Formula	Symmetry	System	Theory	Surface energy [J/m²]
intermetallic Ag₂Cu₄Al	R3m	(112̄0) facet, 6.8 Å slab	PBEsol	1.29
CaIrCoSi2	I-4m2	(100) surface, 4.0 Å film	PBEsol+SOC	1.94